Relaxed structures from a DFT study of Rh(CH2CHCHCH2)Cp adsorbed on Rh(211) precovered with 1.7 (Cp) per nm²

They can include metastable forms and reference structures, such as a clean host or a free molecule. Learned potentials proposed many of the starting structures, and made any amorphous part.

A slab (C15H15Rh120), relaxed in rev-vdW-DF2 with the first 60 atoms held:
150
Lattice="13.4753 0 0 -2.6951 13.2031 0 0 0 25" pbc="T T F"
Rh 6.738 0 6
Rh -0.27 1.32 6
Rh 6.199 2.641 6
Rh -0.808 3.961 6
Rh 5.66 5.281 6
Rh -1.347 6.601 6
Rh 5.121 7.922 6
Rh -1.887 9.242 6
Rh 4.582 10.562 6
Rh -2.426 11.883 6
Rh 2.156 0.44 6.778
Rh 8.624 1.76 6.778
Rh 1.617 3.081 6.778
Rh 8.085 4.401 6.778
Rh 1.078 5.721 6.778
Rh 7.546 7.042 6.778
Rh 0.539 8.362 6.778
Rh 7.007 9.682 6.778
Rh 0 11.002 6.778
Rh 6.468 12.323 6.778
Rh 11.05 0.88 7.556
Rh 4.043 2.2 7.556
Rh 10.511 3.521 7.556
Rh 3.504 4.841 7.556
Rh 9.972 6.161 7.556
Rh 2.965 7.482 7.556
Rh 9.433 8.802 7.556
Rh 2.426 10.122 7.556
Rh 8.894 11.443 7.556
Rh 1.887 12.763 7.556
Rh 0 0 8.334
Rh 6.468 1.32 8.334
Rh -0.539 2.641 8.334
Rh 5.929 3.961 8.334
Rh -1.078 5.281 8.334
Rh 5.39 6.601 8.334
Rh -1.617 7.922 8.334
Rh 4.851 9.242 8.334
Rh -2.156 10.562 8.334
Rh 4.312 11.883 8.334
Rh 8.894 0.44 9.112
Rh 1.887 1.76 9.112
Rh 8.355 3.081 9.112
Rh 1.347 4.401 9.112
Rh 7.816 5.721 9.112
Rh 0.808 7.042 9.112
Rh 7.277 8.362 9.112
Rh 0.27 9.682 9.112
Rh 6.738 11.002 9.112
Rh -0.269 12.323 9.112
Rh 4.312 0.88 9.89
Rh 10.78 2.2 9.89
Rh 3.773 3.521 9.89
Rh 10.241 4.841 9.89
Rh 3.234 6.161 9.89
Rh 9.702 7.482 9.89
Rh 2.695 8.802 9.89
Rh 9.163 10.122 9.89
Rh 2.156 11.443 9.89
Rh 8.624 12.763 9.89
Rh 4.563 10.559 10.648
Rh 4.034 13.199 10.642
Rh 13.184 1.314 10.67
Rh 6.18 2.642 10.657
Rh 12.645 3.959 10.655
Rh 5.643 5.282 10.657
Rh 12.111 6.599 10.655
Rh 5.104 7.916 10.655
Rh 11.566 9.239 10.674
Rh 11.031 11.88 10.687
Rh 2.119 0.436 11.409
Rh 8.601 1.765 11.392
Rh 1.587 3.068 11.392
Rh 8.063 4.415 11.417
Rh 1.059 5.709 11.39
Rh 7.525 7.026 11.422
Rh 0.517 8.36 11.382
Rh 6.982 9.665 11.4
Rh -0.043 11.001 11.403
Rh 6.44 12.32 11.395
Rh 11.057 0.89 12.181
Rh 4.037 2.204 12.188
Rh 10.512 3.543 12.193
Rh 3.507 4.815 12.204
Rh 9.975 6.163 12.186
Rh 2.962 7.467 12.174
Rh 9.448 8.789 12.2
Rh 2.415 10.137 12.17
Rh 8.901 11.439 12.169
Rh 1.868 12.783 12.197
Rh 6.458 1.321 12.994
Rh 12.93 2.665 13.037
Rh 5.938 3.968 13.004
Rh -1.079 5.294 13.035
Rh 5.379 6.591 13.031
Rh -1.597 7.91 13.025
Rh 4.831 9.239 13.021
Rh 4.291 11.892 13.024
Rh 13.461 0.02 13.247
Rh 11.314 10.523 13.24
Rh 8.838 0.439 13.695
Rh 1.866 1.8 13.675
Rh 8.336 3.047 13.673
Rh 1.346 4.413 13.695
Rh 0.799 7.035 13.691
Rh 7.214 8.367 13.685
Rh 0.298 9.651 13.687
Rh 6.652 11.001 13.687
Rh -0.273 12.311 13.722
Rh 7.756 5.716 13.842
Rh 10.705 2.172 14.404
Rh 3.169 6.182 14.41
Rh 9.642 7.479 14.45
Rh 2.657 8.784 14.407
Rh 8.993 10.134 14.412
Rh 2.139 11.412 14.414
Rh 8.477 12.727 14.423
Rh 4.308 0.892 14.474
Rh 3.76 3.546 14.543
Rh 10.173 4.804 14.468
C -2.005 10.738 15.465
C -1.333 12.065 15.478
C -2.438 13.063 15.469
H 0.452 0.883 15.812
H -1.451 9.856 15.804
C 7.932 5.797 16.009
C 10.092 10.93 15.975
C 9.819 12.389 15.975
H 6.334 3.552 16.09
C 5.361 3.082 16.206
H -0.524 12.194 16.218
C 5.168 1.635 16.291
C 8.991 4.796 16.287
H 6.896 5.624 16.319
C 8.557 7.113 16.276
H 5.979 0.946 16.536
C 3.76 1.417 16.515
C 3.128 2.745 16.581
C 4.156 3.749 16.606
H 8.772 3.772 16.594
C 10.221 5.483 16.562
C 9.953 6.919 16.552
H 7.973 7.984 16.574
H 9.735 10.312 16.814
H 9.261 12.839 16.81
H 2.092 2.912 16.872
H 3.324 0.54 16.993
H 4.063 4.776 16.959
H 11.103 5.042 17.027
H 10.62 7.65 17.012
